amorphous Al2O3 with 7.2 OH per nm², reaction OH* + triazole → C2H2N3* + H2O (triazole = 1,2,4-triazole), 1.11 nm² cell, gas at 10 Pa; transition-state theory on rev-vdW-DF2//r²SCAN+rVV10 (remark: this method missed its lab check on sticking probabilities; a lower path may exist; includes a surface proton's move; one patch of a glass that a learned potential made; other bonds change too; the slab has a lower form); lg(r_net / s⁻¹) per site, competing pathways excluded, T = 150 °C -4.1; lg(r_net / s⁻¹) per site, competing pathways excluded, T = 250 °C -0.9; lg(r_net / s⁻¹) per site, competing pathways excluded, T = 350 °C -0.6; lg(r_net / s⁻¹) per site, competing pathways excluded, T = 450 °C -0.6
bare Ru(0001), reaction Hf(NMe2)4 → C8H23HfN4* + H* (by C-H scission; Hf(NMe2)4 = tetrakis(dimethylamido)hafnium) at a full inhibitor layer of 2,2,6,6-tetramethyl-3,5-heptanedione (enol) (bound by Hthd → C11H19O2* + ½ H2; 1.9 per nm²), less one molecule per cell,, 1.57 nm² cell, gas at 10 Pa; transition-state theory on rev-vdW-DF2//r²SCAN+rVV10 (remark: not checked against measurements; assumes that the H is carried off; with estimated vibrations); lg(r_net / s⁻¹) per site, competing pathways excluded, T = 150 °C 1.4; lg(r_net / s⁻¹) per site, competing pathways excluded, T = 250 °C -0.1; lg(r_net / s⁻¹) per site, competing pathways excluded, T = 350 °C -1.2
OH-terminated amorphous SiO2 (4.1 OH nm⁻²), reaction O-H* + AlMe3 → O-AlMe2* + CH4 (AlMe3 = trimethylaluminium) at a full inhibitor layer of acetic acid (bound by AcOH + OH* → C2H3O2* + H2O; 3.4 per nm²), less one molecule per cell,, lateral cell area 1.45 nm², under 10 Pa of gas; transition-state theory on rev-vdW-DF2//r²SCAN+rVV10 (remark: not checked against measurements; one patch of a glass that a learned potential made; the slab has a lower form; with estimated vibrations); lg(r_net / s⁻¹) per site, competing pathways excluded, T = 150 °C 2.9; lg(r_net / s⁻¹) per site, competing pathways excluded, T = 250 °C 2.1; lg(r_net / s⁻¹) per site, competing pathways excluded, T = 350 °C 1.6
β-Si3N4(0001) with 6.0 OH/nm² and 6.0 NH/nm², reaction N-H* + HfCl4 → N-HfCl3* + HCl, lateral cell area 1.50 nm², under 10 Pa of gas; transition-state theory on HSE06-D3(BJ)//r²SCAN+rVV10 (remark: r2SCAN+rVV10 missed its lab check on sticking probabilities; a higher saddle may lie on the way; a lower path may exist; includes a surface proton's move; other bonds change too; the slab has a lower form; with estimated vibrations); lg(r_net / s⁻¹) per site, competing pathways excluded, T = 150 °C -18.4; lg(r_net / s⁻¹) per site, competing pathways excluded, T = 250 °C -12.5; lg(r_net / s⁻¹) per site, competing pathways excluded, T = 350 °C -9.3; lg(r_net / s⁻¹) per site, competing pathways excluded, T = 450 °C -8.1
OH-terminated amorphous Ta2O5 (4.7 OH nm⁻²), reaction O-H* + Ru(tmm)(CO)3 → O-Ru(CO)3(tmm·H)* (Ru(tmm)(CO)3 = tricarbonyl(trimethylenemethane)ruthenium) at a full inhibitor layer of acetylacetone (enol) (bound by Hacac + OH* → C5H7O2* + H2O; 3.1 per nm²), lateral cell area 1.27 nm², under 10 Pa of gas; transition-state theory on HSE06-D3(BJ)//r²SCAN+rVV10 (remark: not checked against measurements; one patch of a glass that a learned potential made; the product can fall back, so it assumes a further step that takes 1 s; the slab has a lower form; with estimated vibrations); lg(r_net / s⁻¹) per site, competing pathways excluded, T = 150 °C -16.4; lg(r_net / s⁻¹) per site, competing pathways excluded, T = 250 °C -16.0; lg(r_net / s⁻¹) per site, competing pathways excluded, T = 350 °C -15.7
Si(100)-2×1:H, with a single H on every dimer atom, reaction Si-H* + butanal → Si-(butanal·H)*, lateral cell area 1.18 nm², under 10 Pa of gas; transition-state theory on optB88-vdW//r²SCAN+rVV10 (remark: r2SCAN+rVV10 missed its lab check on sticking probabilities); lg(r_net / s⁻¹) per site, competing pathways excluded, T = 150 °C -9.4; lg(r_net / s⁻¹) per site, competing pathways excluded, T = 250 °C -7.7; lg(r_net / s⁻¹) per site, competing pathways excluded, T = 350 °C -6.5; lg(r_net / s⁻¹) per site, competing pathways excluded, T = 450 °C -5.7
bare W(110), reaction Hf(NMe2)4 → C8H23HfN4* + H* (by C-H scission; Hf(NMe2)4 = tetrakis(dimethylamido)hafnium) at a full inhibitor layer of (dimethylamino)trimethylsilane (bound by SiMe3(NMe2) → SiC5H14N* + ½ H2; 2.0 per nm²), 1.48 nm² cell, gas at 10 Pa; transition-state theory on optB88-vdW//r²SCAN+rVV10 (remark: not checked against measurements; an unconfirmed saddle; assumes that the H is carried off; the inhibitors move aside, over an unknown barrier; with estimated vibrations); lg(r_net / s⁻¹) per site, competing pathways excluded, T = 150 °C -6.9; lg(r_net / s⁻¹) per site, competing pathways excluded, T = 250 °C -6.9; lg(r_net / s⁻¹) per site, competing pathways excluded, T = 350 °C -6.8
bare molybdenum(110), reaction MoO2Cl2 → MoO2Cl* + Cl* at a full inhibitor layer of hexafluoroacetylacetone (enol) (bound by Hhfac → C5HO2F6* + ½ H2; 2.6 per nm²), less one molecule per cell,, lateral cell area 1.54 nm², under 10 Pa of gas; transition-state theory on r²SCAN+rVV10 (remark: not checked against measurements; the product can fall back, so it assumes a further step that takes 1 s; with estimated vibrations); lg(r_net / s⁻¹) per site, competing pathways excluded, T = 250 °C 1.0; lg(r_net / s⁻¹) per site, competing pathways excluded, T = 400 °C 0.8; lg(r_net / s⁻¹) per site, competing pathways excluded, T = 550 °C 0.7
OH-terminated amorphous HfO2 (6.7 OH nm⁻²), reaction [C2H5O]* + MoO2Cl2 → Cl* + [C2H5O]MoO2Cl at a full inhibitor layer of ethanol (bound by EtOH + OH* → C2H5O* + H2O; 5.9 per nm²), lateral cell area 1.19 nm², under 10 Pa of gas; transition-state theory on HSE06-D3(BJ)//r²SCAN+rVV10 (remark: not checked against measurements; from a constrained structure, not a true saddle; in the adsorbed product the ligand only bridges to the surface; one patch of a glass that a learned potential made; the constraint may raise the top; with estimated vibrations); lg(r_net / s⁻¹) per site, competing pathways excluded, T = 250 °C 2.0; lg(r_net / s⁻¹) per site, competing pathways excluded, T = 400 °C 1.4; lg(r_net / s⁻¹) per site, competing pathways excluded, T = 550 °C 1.0
bare TiN(100) surface, reaction [C5H7O2]* + Zr(NMe2)4 → NMe2* + [C5H7O2]Zr(NMe2)3* (Zr(NMe2)4 = tetrakis(dimethylamido)zirconium) at a full inhibitor layer of acetylacetone (enol) (bound by Hacac → C5H7O2* + ½ H2; 3.4 per nm²), less one molecule per cell,, lateral cell area 1.78 nm², under 10 Pa of gas; transition-state theory on r²SCAN+rVV10 (remark: not checked against measurements; other bonds change too; the product can fall back, so it assumes a further step that takes 1 s; with estimated vibrations); lg(r_net / s⁻¹) per site, competing pathways excluded, T = 150 °C -14.1; lg(r_net / s⁻¹) per site, competing pathways excluded, T = 250 °C -15.3; lg(r_net / s⁻¹) per site, competing pathways excluded, T = 350 °C -16.2
bare copper(111), reaction Hf(MeCp)2Me(OMe) → Hf(MeCp)2(OMe)* + Me* (Hf(MeCp)2Me(OMe) = methoxo(methyl)bis(methylcyclopentadienyl)hafnium) at a full inhibitor layer of butylphosphonic acid (bound by BuPO3H2 → PC4H10O3* + ½ H2; 5.4 per nm²), lateral cell area 1.48 nm², under 10 Pa of gas; transition-state theory on rev-vdW-DF2//r²SCAN+rVV10 (remark: not checked against measurements; a product has no bond to the surface, and might desorb; a surface atom is drawn up, over an unknown barrier; from a constrained structure, not a true saddle; the inhibitors move aside, over an unknown barrier; the product can fall back, so it assumes a further step that takes 1 s; the top may be a constrained point on the way into the layer; with estimated vibrations); lg(r_net / s⁻¹) per site, competing pathways excluded, T = 150 °C -40.5; lg(r_net / s⁻¹) per site, competing pathways excluded, T = 250 °C -35.7; lg(r_net / s⁻¹) per site, competing pathways excluded, T = 350 °C -32.4